First-principles data

1. Mo2 N4 V1 Zr1 [#10], P2/m order with 67% unlike pairs: RPA@r2SCAN energy relative to the P2/m order with 44% unlike pairs -2.238 meV/atom